amorphous InGaZnO4, O atom (bonded to 1 In, 1 Ga and 1 Zn at 1.81 to 2.10 Å), pristine, quenched model 5 by r²SCAN (remark: such values missed their lab check; a learned potential made the glass) → ¹⁷O quadrupolar coupling constant C_Q 5.81 MHz, EFG asymmetry parameter η 0.38